Relaxed structures from a DFT study of these cases:
- an O vacancy with added 2 F near the interface of Al2O3 on Si(001)
- an O vacancy near the interface of Al2O3 on Si(001)

They can include metastable forms and reference structures, such as a clean host or a free molecule. Learned potentials proposed many of the starting structures, and made any amorphous part.

A periodic cell (Al54F2H4O92Si104), relaxed in r2SCAN:
256
Lattice="10.8885 0 0 0 10.8885 0 0.0498 0.3116 31.9149" pbc="T T T"
O 1.442 4.246 0.029
O 4.025 7.093 0.106
Si 8.361 2.578 0.55
Si 0.227 5.295 0.52
Si 5.1 5.925 0.534
Si 5.997 10.423 0.495
Si 7.73 8.76 0.636
Si 10.685 0.435 0.679
Si 2.555 3.191 0.684
Si 3.034 8.253 0.718
Si 6.856 1.335 1.837
Si 1.372 6.96 1.802
Si 6.798 6.974 1.837
Si 1.425 1.549 1.946
Si 9.557 4.165 1.87
Si 9.483 9.694 1.881
Si 4.095 4.341 1.976
Si 4.305 9.677 2
Si 5.505 2.839 3.145
Si 2.833 0.157 3.225
Si 8.197 5.59 3.156
Si 0.025 8.313 3.168
Si 8.195 0.135 3.344
Si 10.889 2.853 3.312
Si 2.698 5.659 3.305
Si 5.535 8.267 3.37
Si 6.848 4.218 4.535
Si 1.409 9.676 4.542
Si 4.145 1.538 4.59
Si 1.373 4.246 4.635
Si 9.548 6.957 4.555
Si 9.558 1.501 4.674
Si 4.097 6.958 4.666
Si 6.871 9.641 4.702
Si 5.483 5.56 5.941
Si 0.063 0.126 5.956
Si 5.477 0.157 5.979
Si 2.76 2.875 5.957
Si 8.186 2.893 5.968
Si 0.011 5.613 5.963
Si 2.74 8.34 5.969
Si 8.236 8.282 6.006
Si 1.404 1.501 7.324
Si 6.84 1.52 7.334
Si 4.124 4.226 7.313
Si 9.551 4.246 7.332
Si 6.838 6.92 7.329
Si 1.39 6.968 7.324
Si 4.101 9.685 7.337
Si 9.599 9.667 7.33
Si 2.742 0.141 8.704
Si 8.227 0.152 8.669
Si 0.027 2.866 8.678
Si 5.468 2.876 8.681
Si 2.768 5.594 8.663
Si 8.199 5.587 8.707
Si 0.047 8.322 8.696
Si 5.474 8.305 8.675
Si 4.11 1.512 10.027
Si 1.397 4.239 10.019
Si 9.564 6.979 10.039
Si 6.859 9.676 10.016
Si 9.56 1.507 10.072
Si 6.839 4.212 10.05
Si 4.125 6.935 10.052
Si 1.376 9.674 10.083
Si 5.513 0.177 11.351
Si 2.737 2.857 11.374
Si 8.17 2.852 11.433
Si 0.037 5.611 11.368
Si 5.523 5.59 11.415
Si 2.743 8.286 11.401
Si 8.211 8.335 11.407
Si 10.896 0.141 11.463
Si 4.161 9.683 12.642
Si 4.155 4.172 12.698
Si 9.532 4.283 12.707
Si 1.381 1.532 12.783
Si 6.822 1.476 12.832
Si 1.371 6.936 12.781
Si 6.908 6.954 12.785
Si 9.499 9.686 12.851
Si 2.8 5.506 14.01
Si 5.503 8.362 14.019
Si 2.838 11.011 14.015
Si 10.816 2.922 14.069
Si 5.45 2.852 14.171
Si 8.276 5.613 14.193
Si 10.872 8.296 14.163
Si 8.097 11.007 14.292
Si 4.139 6.968 15.242
Si 1.431 9.716 15.344
Si 1.421 4.185 15.37
Si 4.095 1.443 15.534
Si 9.452 1.62 15.535
Si 6.806 4.261 15.488
Si 9.62 6.95 15.684
Si 6.699 9.562 15.658
Si 0.45 0.622 16.436
Si 2.17 2.286 16.567
Si 2.696 8.192 16.573
Si 5.668 5.924 16.655
Si 0.563 5.839 16.772
Si 8.269 3.168 16.972
Si 7.97 8.076 17.014
O 1.591 7.09 17.104
Si 5.357 11.023 17.081
F 9.403 4.292 17.19
O 6.838 6.894 17.345
F 6.952 0.784 17.514
H 4.878 5.354 17.767
O 3.634 8.757 17.759
H 0.178 0.298 17.864
O 2.247 2.384 18.227
O 0.636 5.116 18.247
O 8.537 8.764 18.358
O 7.767 2.883 18.51
O 4.857 0.384 18.6
Al 1.721 0.879 19.316
Al 7.253 1.132 19.31
Al 1.179 3.642 19.272
O 1.563 10.053 19.321
Al 3.712 8.39 19.455
O 8.917 0.624 19.576
O 0.432 2.077 19.714
O 2.603 4.67 19.678
O 5.399 7.642 19.658
O 7.933 5.577 19.809
Al 1.221 6.064 19.784
O 5.55 4.658 19.874
Al 8.66 9.682 19.879
Al 6.298 6.212 20.037
O 2.272 7.516 20
O 10.713 7.202 20.098
O 6.895 10.293 20.146
Al 7.364 3.768 20.205
Al 4.588 0.353 20.4
O 6.394 2.169 20.413
Al 0.865 8.798 20.36
O 2.985 1.13 20.528
Al 9.901 1.638 20.635
Al 4.005 4.428 20.645
O 0.326 4.667 20.584
Al 9.115 6.641 20.646
O 4.326 9.529 20.66
O 10.171 9.626 20.804
Al 6.037 8.869 20.882
O 8.05 8.144 21.014
O 8.949 3.081 21.067
O 4.181 3.075 21.745
O 6.17 6.53 21.81
O 3.462 5.528 22.031
O 5.181 0.716 22.082
O 10.62 0.936 22.069
Al 2.893 1.891 22.11
O 6.906 4.014 22.086
Al 10.469 4.534 22.149
O 1.385 9.206 22.116
Al 5.838 2.456 22.212
O 9.083 5.709 22.186
O 1.596 3.108 22.409
Al 10.65 10.029 22.525
O 6.259 9.155 22.68
Al 4.713 6.492 22.776
Al 8.192 8.446 22.849
Al 8.356 3.11 22.915
O 7.389 1.661 22.977
Al 2.225 4.654 22.984
Al 6.685 10.931 22.99
O 0.765 5.634 23.053
Al 7.235 5.567 23.1
O 9.99 8.286 23.149
O 4.016 7.995 23.248
O 2.182 0.872 23.338
O 10.104 3.21 23.342
O 8.372 10.207 23.284
Al 2.442 8.777 23.41
Al 0.488 1.871 23.46
O 7.667 7.155 23.945
O 5.51 5.575 24.029
Al 10.92 7.012 23.951
O 5.317 2.716 24.059
O 8.004 4.347 24.279
Al 4.974 9.18 24.305
O 10.799 10.754 24.267
O 3.016 4.14 24.453
O 1.481 7.846 24.577
O 5.758 10.797 24.572
Al 4.772 4.211 24.751
O 3.201 9.747 24.751
Al 9.177 10.452 24.863
Al 2.091 0.43 25.087
Al 5.052 1.386 25.149
O 1.021 2.085 25.265
O 10.271 6.154 25.349
Al 8.887 5.061 25.586
Al 7.414 7.669 25.634
O 5.721 8.268 25.643
O 3.411 1.552 25.711
O 8.581 9.021 25.728
Al 2.314 3.156 25.859
O 8.572 0.586 26.201
Al 2.018 8.444 26.203
O 7.729 6.089 26.436
O 4.506 4.335 26.523
O 1.429 10.219 26.458
O 5.858 1.98 26.613
O 1.857 4.908 26.563
O 9.883 4.22 26.806
O 3.48 7.431 26.764
Al 0.292 5.745 26.916
Al 3.399 5.699 27.082
Al 7.363 1.353 27.187
O 0.811 7.519 27.184
Al 5.199 8.101 27.421
Al 8.233 9.736 27.382
O 2.728 2.884 27.747
Al 4.724 2.857 27.714
O 7.243 8.278 27.691
Al 0.404 10.85 27.764
Al 9.678 2.976 27.989
O 9.938 9.712 27.989
O 7.966 2.648 28.167
Al 7.616 6.578 28.165
O 7.062 10.876 28.236
O 10.617 1.516 28.336
O 5.654 6.526 28.262
O 4.684 9.425 28.366
O 9.442 6.877 28.519
Al 10.653 8.118 28.491
O 0.517 5.223 28.686
O 4.42 1.347 28.804
Al 1.905 4.188 28.884
O 3.318 5.271 28.864
O 1.793 10.929 28.948
Al 2.691 1.532 28.963
O 5.605 3.767 28.981
Al 5.452 10.746 29.124
O 7.961 5.22 29.291
Al 5.007 5.393 29.428
Al 7.293 3.629 29.531
Al 9.812 5.405 29.616
O 9.898 3.51 29.68
O 1.634 2.686 29.905
O 0.578 8.555 29.898
Al 10.839 2.069 30.184
Al 1.395 9.929 30.386
O 5.699 10.903 30.842
O 0.375 0.416 31.03
O 5.535 5.562 31.041
O 7.533 3.154 31.154
O 10.281 6.014 31.165
H 8.197 8.696 31.165
H 3.426 2.884 31.521
O 2.62 9.625 31.511
O 9.78 1.985 31.883

A periodic cell (Al54F2H4O92Si104), relaxed in r2SCAN:
256
Lattice="10.8885 0 0 0 10.8885 0 0.0498 0.3116 31.9149" pbc="T T T"
O 1.41 4.22 0.05
O 4 7.082 0.118
Si 8.345 2.568 0.549
Si 0.202 5.279 0.526
Si 5.08 5.916 0.539
Si 5.981 10.405 0.501
Si 7.713 8.744 0.647
Si 10.667 0.433 0.677
Si 2.531 3.172 0.696
Si 3.011 8.239 0.736
Si 6.837 1.323 1.839
Si 1.347 6.944 1.813
Si 6.776 6.962 1.85
Si 9.531 4.154 1.879
Si 9.467 9.687 1.883
Si 1.402 1.534 1.958
Si 4.076 4.326 1.979
Si 4.287 9.664 2.011
Si 2.809 0.14 3.234
Si 5.483 2.823 3.151
Si 8.172 5.576 3.167
Si 10.89 8.301 3.176
Si 8.175 0.122 3.349
Si 10.864 2.841 3.321
Si 2.677 5.642 3.312
Si 5.515 8.254 3.382
Si 6.822 4.202 4.545
Si 4.12 1.522 4.599
Si 1.35 4.232 4.644
Si 9.524 6.944 4.565
Si 1.385 9.662 4.551
Si 9.534 1.488 4.683
Si 4.074 6.944 4.675
Si 6.85 9.629 4.712
Si 0.038 0.112 5.966
Si 5.449 0.14 5.99
Si 2.735 2.859 5.968
Si 8.16 2.878 5.978
Si 5.458 5.545 5.952
Si 10.875 5.599 5.973
Si 2.716 8.326 5.979
Si 8.211 8.267 6.019
Si 1.377 1.485 7.337
Si 6.809 1.506 7.341
Si 4.099 4.21 7.324
Si 9.526 4.231 7.343
Si 6.813 6.904 7.342
Si 1.367 6.956 7.333
Si 9.573 9.653 7.342
Si 4.074 9.666 7.354
Si 2.716 0.128 8.72
Si 8.19 0.135 8.673
Si 10.886 2.849 8.692
Si 5.443 2.863 8.694
Si 2.742 5.58 8.67
Si 8.174 5.57 8.722
Si 0.025 8.308 8.708
Si 5.445 8.281 8.695
Si 4.084 1.503 10.042
Si 1.371 4.231 10.025
Si 6.827 9.662 10.026
Si 9.514 1.491 10.076
Si 6.815 4.196 10.07
Si 4.1 6.901 10.076
Si 9.542 6.964 10.052
Si 1.349 9.661 10.1
Si 5.484 0.164 11.366
Si 2.713 2.86 11.382
Si 10.897 5.591 11.385
Si 2.721 8.265 11.411
Si 8.183 8.319 11.411
Si 10.842 0.125 11.462
Si 8.136 2.832 11.458
Si 5.501 5.554 11.454
Si 1.318 1.544 12.749
Si 9.504 4.264 12.73
Si 4.141 9.657 12.652
Si 4.141 4.124 12.754
Si 1.347 6.919 12.793
Si 6.893 6.941 12.8
Si 6.789 1.453 12.864
Si 9.449 9.675 12.866
Si 2.752 11.008 13.936
Si 2.795 5.506 14.028
Si 5.538 8.389 14.042
Si 10.793 2.915 14.1
Si 8.253 5.593 14.218
Si 10.815 8.265 14.163
Si 5.399 2.76 14.256
Si 8.061 10.993 14.331
Si 4.17 6.98 15.233
Si 1.351 9.743 15.283
Si 1.415 4.197 15.387
Si 6.773 4.237 15.504
Si 3.977 1.277 15.553
Si 9.418 1.607 15.567
Si 9.603 6.938 15.726
Si 6.676 9.594 15.754
Si 0.409 0.607 16.485
Si 2.72 8.291 16.453
Si 2.13 2.266 16.562
Si 5.648 5.911 16.678
Si 0.629 5.905 16.783
Si 8.236 3.148 16.98
O 1.682 7.182 17.111
Si 7.948 8.065 17.064
Si 4.885 10.545 17.112
F 9.396 4.24 17.258
O 6.797 6.884 17.406
F 7.365 0.551 17.483
O 3.747 9.162 17.581
H 4.814 5.35 17.761
H 0.214 0.221 17.917
O 2.249 2.381 18.221
O 0.702 5.158 18.24
O 8.556 8.704 18.414
O 5.043 0.406 18.542
O 7.653 2.874 18.491
Al 7.23 1.071 19.135
Al 1.208 3.622 19.292
Al 1.846 0.893 19.368
O 1.875 9.996 19.379
Al 3.513 8.782 19.457
O 8.903 0.624 19.606
O 2.625 4.664 19.687
O 5.291 7.738 19.666
O 0.496 2.022 19.776
O 5.563 4.684 19.841
O 7.905 5.622 19.767
Al 1.273 6.064 19.777
O 2.295 7.563 19.914
Al 8.665 9.699 19.904
Al 6.259 6.294 19.954
O 10.75 7.19 20.117
Al 7.301 3.768 20.151
O 6.902 10.295 20.188
O 6.247 2.023 20.344
Al 4.851 0.591 20.392
Al 0.888 8.766 20.374
O 3.147 1.258 20.481
Al 9.894 1.622 20.637
Al 4.034 4.453 20.65
O 0.343 4.653 20.559
Al 9.1 6.672 20.594
O 4.359 9.755 20.648
O 10.264 9.68 20.744
Al 5.954 8.937 20.876
O 8.888 3.05 20.983
O 8.122 8.181 21.024
O 4.249 3.161 21.811
O 6.19 6.552 21.758
O 6.91 4.007 22.032
O 3.468 5.583 22.002
O 10.58 0.946 22.125
Al 3.049 1.866 22.134
Al 10.496 4.637 22.123
O 9.078 5.73 22.132
O 1.418 9.176 22.105
O 5.128 0.799 22.225
Al 5.863 2.494 22.288
O 1.71 3.114 22.382
Al 10.695 10.028 22.53
Al 4.743 6.519 22.737
O 6.26 9.195 22.677
Al 8.4 3.127 22.829
Al 8.21 8.461 22.835
O 7.423 1.681 22.957
Al 2.273 4.675 22.967
Al 7.256 5.582 23.042
O 0.808 5.673 23.023
Al 6.709 10.955 23.031
O 10.014 8.286 23.12
O 10.154 3.276 23.23
O 4.044 8.016 23.226
O 2.171 0.862 23.274
O 8.398 10.213 23.311
Al 0.572 1.979 23.354
Al 2.467 8.77 23.415
Al 0.059 7.033 23.948
O 7.678 7.162 23.917
O 5.534 5.582 23.983
O 5.369 2.744 24.118
O 8.043 4.358 24.212
Al 4.989 9.2 24.3
O 10.892 10.616 24.305
O 3.038 4.182 24.462
O 1.51 7.84 24.584
O 5.795 10.801 24.619
O 3.207 9.76 24.732
Al 4.798 4.246 24.762
Al 9.241 10.409 24.878
Al 2.011 0.402 25.024
Al 5.032 1.381 25.154
O 1 2.114 25.18
O 10.291 6.143 25.325
Al 8.896 5.056 25.549
O 3.369 1.54 25.639
Al 7.418 7.66 25.611
O 5.726 8.259 25.629
O 8.61 8.986 25.734
Al 2.321 3.133 25.821
O 8.589 0.555 26.198
Al 2.026 8.445 26.215
O 7.735 6.077 26.41
O 4.535 4.348 26.53
O 1.449 10.216 26.478
O 5.833 1.947 26.632
O 1.864 4.88 26.596
O 9.881 4.209 26.779
O 3.486 7.427 26.761
Al 0.29 5.736 26.907
Al 3.416 5.696 27.082
Al 7.36 1.327 27.168
O 0.813 7.508 27.18
Al 5.214 8.098 27.414
Al 8.241 9.72 27.378
O 2.752 2.853 27.715
Al 4.732 2.855 27.727
O 7.239 8.266 27.681
Al 0.414 10.834 27.779
Al 9.673 2.964 27.965
O 9.943 9.701 27.995
O 7.961 2.634 28.14
Al 7.616 6.563 28.145
O 7.07 10.861 28.235
O 10.625 1.511 28.316
O 5.655 6.514 28.253
O 4.689 9.42 28.359
O 9.438 6.87 28.51
Al 10.656 8.106 28.49
O 0.502 5.213 28.676
O 4.425 1.342 28.823
Al 1.903 4.181 28.812
O 3.323 5.256 28.857
Al 2.697 1.526 28.96
O 5.613 3.76 28.989
O 1.796 10.924 28.966
Al 5.456 10.737 29.124
O 7.959 5.208 29.274
Al 5.01 5.386 29.428
Al 7.306 3.612 29.518
Al 9.805 5.394 29.607
O 9.879 3.495 29.663
O 1.63 2.696 29.868
O 0.581 8.548 29.896
Al 10.842 2.071 30.169
Al 1.387 9.925 30.398
O 5.695 10.878 30.846
O 0.365 0.419 31.027
O 5.526 5.567 31.044
O 7.525 3.147 31.149
O 10.266 5.996 31.163
H 8.177 8.676 31.176
H 3.39 2.856 31.529
O 2.594 9.62 31.54
O 9.769 1.985 31.884

A periodic cell (Al54F2H4O92Si104, charge +1, net moment 1 μB), relaxed in r2SCAN:
256
Lattice="10.8885 0 0 0 10.8885 0 0.0498 0.3116 31.9149" pbc="T T T"
O 1.44 4.247 0.031
O 4.019 7.093 0.107
Si 8.358 2.576 0.545
Si 0.223 5.294 0.516
Si 5.093 5.924 0.529
Si 5.994 10.42 0.489
Si 7.726 8.757 0.628
Si 10.68 0.432 0.672
Si 2.552 3.188 0.678
Si 3.028 8.254 0.713
Si 6.852 1.333 1.832
Si 1.367 6.959 1.797
Si 6.793 6.973 1.831
Si 1.42 1.547 1.938
Si 9.553 4.163 1.865
Si 9.477 9.692 1.875
Si 4.089 4.339 1.972
Si 4.301 9.675 1.996
Si 5.5 2.836 3.138
Si 8.192 5.587 3.149
Si 2.827 0.155 3.218
Si 0.019 8.312 3.162
Si 8.189 0.132 3.338
Si 10.884 2.851 3.305
Si 2.691 5.657 3.3
Si 5.531 8.263 3.364
Si 6.841 4.215 4.525
Si 9.542 6.955 4.545
Si 1.403 9.674 4.532
Si 4.139 1.536 4.581
Si 1.366 4.244 4.626
Si 9.552 1.498 4.664
Si 4.091 6.956 4.658
Si 6.865 9.638 4.694
Si 0.056 0.123 5.949
Si 5.477 5.556 5.934
Si 5.47 0.154 5.973
Si 2.754 2.872 5.951
Si 8.179 2.89 5.96
Si 10.892 5.61 5.957
Si 2.733 8.339 5.964
Si 8.23 8.279 6.001
Si 1.396 1.498 7.313
Si 6.833 1.518 7.322
Si 4.116 4.223 7.304
Si 9.543 4.244 7.322
Si 6.831 6.918 7.318
Si 1.382 6.966 7.314
Si 4.094 9.683 7.329
Si 9.592 9.665 7.32
Si 2.733 0.139 8.701
Si 8.218 0.149 8.664
Si 0.019 2.862 8.674
Si 5.461 2.873 8.677
Si 2.76 5.591 8.658
Si 8.19 5.584 8.704
Si 0.04 8.319 8.693
Si 5.468 8.302 8.672
Si 4.102 1.51 10.018
Si 1.389 4.236 10.008
Si 6.831 4.209 10.041
Si 4.117 6.932 10.042
Si 9.555 6.976 10.03
Si 6.852 9.675 10.007
Si 9.55 1.505 10.061
Si 1.368 9.672 10.074
Si 5.505 0.174 11.351
Si 2.728 2.855 11.375
Si 8.162 2.85 11.434
Si 0.028 5.606 11.366
Si 5.51 5.584 11.417
Si 2.738 8.284 11.4
Si 8.203 8.332 11.408
Si 10.885 0.137 11.461
Si 4.153 9.681 12.637
Si 4.147 4.164 12.698
Si 9.524 4.281 12.701
Si 1.369 1.528 12.773
Si 6.812 1.476 12.825
Si 1.362 6.933 12.771
Si 6.898 6.949 12.775
Si 9.488 9.687 12.846
Si 2.786 5.503 14.017
Si 5.497 8.362 14.027
Si 2.829 11.009 14.017
Si 10.804 2.915 14.074
Si 5.44 2.847 14.183
Si 8.264 5.607 14.196
Si 10.867 8.291 14.163
Si 8.086 11.007 14.293
Si 4.137 6.957 15.235
Si 1.421 9.713 15.337
Si 1.413 4.171 15.368
Si 4.081 1.437 15.533
Si 9.441 1.613 15.533
Si 6.801 4.255 15.489
Si 9.613 6.946 15.67
Si 6.691 9.57 15.656
Si 0.43 0.604 16.449
Si 2.154 2.271 16.582
Si 2.694 8.189 16.577
Si 5.661 5.919 16.665
Si 0.558 5.831 16.782
Si 8.268 3.167 16.981
Si 7.969 8.078 17.017
O 1.583 7.086 17.076
Si 5.336 11.021 17.102
F 9.408 4.29 17.168
O 6.835 6.899 17.319
F 6.914 0.794 17.53
H 4.878 5.35 17.779
O 3.637 8.741 17.756
H 0.136 0.267 17.865
O 2.251 2.376 18.233
O 0.638 5.112 18.249
O 8.543 8.766 18.349
O 7.776 2.882 18.512
O 4.805 0.366 18.604
Al 1.717 0.871 19.336
Al 7.26 1.125 19.33
Al 1.175 3.638 19.29
O 1.556 10.047 19.305
Al 3.72 8.375 19.46
O 8.921 0.617 19.575
O 5.409 7.637 19.647
O 0.423 2.071 19.7
O 2.597 4.666 19.685
O 7.928 5.577 19.811
Al 1.219 6.058 19.805
O 5.542 4.659 19.877
Al 8.661 9.675 19.884
O 2.271 7.511 19.99
Al 6.295 6.207 20.059
O 10.713 7.196 20.1
O 6.89 10.287 20.127
Al 7.363 3.767 20.219
Al 4.571 0.342 20.416
O 6.389 2.171 20.409
Al 0.865 8.796 20.362
O 2.971 1.121 20.547
Al 9.899 1.637 20.638
O 0.315 4.66 20.587
Al 4 4.426 20.657
Al 9.116 6.633 20.657
O 4.326 9.515 20.664
O 10.172 9.62 20.799
Al 6.042 8.863 20.886
O 8.049 8.142 21.011
O 8.941 3.073 21.067
O 4.176 3.067 21.747
O 6.164 6.536 21.819
O 3.458 5.527 22.037
O 5.185 0.709 22.081
O 10.634 0.931 22.055
Al 2.88 1.896 22.124
O 6.901 4.014 22.088
O 1.386 9.207 22.112
Al 5.833 2.453 22.218
Al 10.475 4.525 22.165
O 9.083 5.699 22.19
O 1.586 3.113 22.414
Al 10.646 10.028 22.524
O 6.265 9.155 22.679
Al 4.707 6.492 22.788
Al 8.351 3.109 22.922
Al 8.189 8.447 22.855
O 7.386 1.66 22.975
Al 2.223 4.654 22.996
Al 6.686 10.929 22.995
O 0.764 5.636 23.055
Al 7.23 5.566 23.112
O 9.989 8.287 23.147
O 2.181 0.871 23.349
O 10.098 3.196 23.346
O 4.014 8 23.25
O 8.374 10.21 23.277
Al 2.442 8.785 23.413
Al 0.475 1.847 23.48
O 7.667 7.154 23.948
O 5.508 5.571 24.034
Al 10.919 7.015 23.956
O 5.315 2.713 24.059
O 8.002 4.345 24.283
Al 4.971 9.181 24.314
O 10.786 10.778 24.258
O 3.017 4.135 24.459
O 1.478 7.854 24.578
O 5.761 10.796 24.575
Al 4.773 4.208 24.759
O 3.205 9.752 24.754
Al 9.17 10.461 24.863
Al 2.106 0.434 25.1
Al 5.058 1.386 25.154
O 1.025 2.081 25.277
O 10.269 6.155 25.351
Al 8.886 5.061 25.59
Al 7.414 7.671 25.64
O 5.719 8.266 25.644
O 3.419 1.555 25.721
O 8.579 9.026 25.724
Al 2.313 3.158 25.867
O 8.572 0.591 26.203
Al 2.015 8.443 26.208
O 7.726 6.087 26.438
O 4.503 4.335 26.528
O 1.426 10.219 26.454
O 5.862 1.984 26.615
O 1.855 4.909 26.565
O 9.882 4.222 26.809
O 3.478 7.431 26.764
Al 0.289 5.745 26.92
Al 3.396 5.7 27.084
Al 7.365 1.354 27.192
O 0.809 7.519 27.187
Al 5.196 8.1 27.421
Al 8.233 9.737 27.382
Al 4.723 2.856 27.716
O 7.244 8.278 27.687
O 2.725 2.885 27.751
Al 0.401 10.852 27.759
Al 9.676 2.977 27.99
O 9.938 9.712 27.991
O 7.966 2.649 28.172
Al 7.615 6.577 28.166
O 7.061 10.876 28.237
O 10.617 1.518 28.336
O 5.654 6.527 28.264
O 4.681 9.424 28.367
O 9.44 6.876 28.52
Al 10.651 8.119 28.494
O 0.515 5.221 28.69
O 4.418 1.345 28.803
Al 1.904 4.188 28.885
O 3.316 5.272 28.867
O 1.789 10.928 28.945
Al 2.69 1.531 28.963
O 5.603 3.765 28.984
Al 5.45 10.746 29.119
O 7.958 5.22 29.296
Al 5.005 5.392 29.426
Al 7.291 3.63 29.53
Al 9.808 5.404 29.615
O 9.896 3.509 29.685
O 1.635 2.684 29.911
O 0.574 8.55 29.906
Al 10.84 2.068 30.176
Al 1.391 9.927 30.381
O 5.694 10.901 30.841
O 0.369 0.414 31.027
O 5.531 5.56 31.042
O 7.524 3.155 31.157
O 10.273 6.014 31.168
H 8.196 8.69 31.16
H 3.429 2.882 31.521
O 2.612 9.632 31.516
O 9.775 1.982 31.887
